FCC Au symmetric tilt grain boundary (Σ29, tilt axis [001], plane (520)) by RPBE (remark: the same calculation in r2SCAN missed its lab check; may depend on the cell's size) -> grain boundary energy 0.346 J/m²
Σ9 (771)/(-5-57)[1-10] asymmetric tilt grain boundary in diamond-cubic Ge by r2SCAN (remark: not checked against measurements; a lower structure may exist) -> grain boundary energy 0.439 J/m², excess volume per area 0.10 Å
Σ59 symmetric tilt GB with boundary plane (553) and tilt axis [1-10] in FCC rhodium by RPBE (remark: the same calculation in r2SCAN missed its lab check) -> grain boundary energy 1.167 J/m²
the Σ61 (954)[-111] symmetric tilt grain boundary in fcc Ir by RPBE (remark: the same calculation in r2SCAN missed its lab check) -> grain boundary energy 1.405 J/m²
the asymmetric 88° grain boundary (9 2 -1)/(-4 3 -19) in C11b WSi2 by PBEsol (remark: not checked against measurements) -> grain boundary energy 2.31 J/m²
BCC Mo asymmetric tilt GB (Σ3, GB planes (55-1)/(117), tilt axis [1-10]) by RPBE (remark: the same calculation in r2SCAN missed its lab check) -> grain boundary energy 1.424 J/m²
Σ5 (430)/(100)[001] asymmetric tilt grain boundary in CsCl-type RhAl by RPBE (remark: not checked against measurements) -> grain boundary energy 1.444 J/m²
Σ3 (11-1)/(-1-15)[1-10] asymmetric tilt grain boundary in rock-salt HfN by r2SCAN (remark: not checked against measurements) -> grain boundary energy 1.593 J/m², excess volume per area 0.81 Å
the (331) twin boundary in C54 TiSi2, with a the shortest axis and c the longest by PBEsol (remark: not checked against measurements) -> grain boundary energy 0.970 J/m²
the Σ43 (335)[1-10] symmetric tilt grain boundary in fcc Cu by PBEsol (remark: the same calculation in r2SCAN missed its lab check; may depend on the cell's size) -> grain boundary energy 0.719 J/m²
the (11-28) twin boundary in WC-type TaN by PBEsol (remark: not checked against measurements) -> grain boundary energy 2.801 J/m²
Σ13 (320)[001] symmetric tilt grain boundary in rock-salt ZrN by r2SCAN (remark: not checked against measurements) -> grain boundary energy 2.019 J/m², excess volume per area 0.41 Å
BCC Nb asymmetric tilt GB (Σ3, GB planes (22-1)/(001), tilt axis [1-10]) by PBEsol (remark: the same calculation in r2SCAN missed its lab check) -> grain boundary energy 0.812 J/m²
Σ3 [1-10] asymmetric tilt grain boundary joining (55-1) and (117) grain faces in CsCl-type NiAl by r2SCAN (remark: not checked against measurements; a lower structure may exist) -> grain boundary energy 0.751 J/m², excess volume per area 0.28 Å
CsCl-type RuAl containing a Σ17 (223)[1-10] symmetric tilt boundary by PBEsol (remark: not checked against measurements) -> grain boundary energy 1.523 J/m²
symmetric tilt grain boundary on the (332) plane about the [1-10] axis in MoSi2 (C11b structure) by RPBE (remark: not checked against measurements) -> grain boundary energy 1.656 J/m²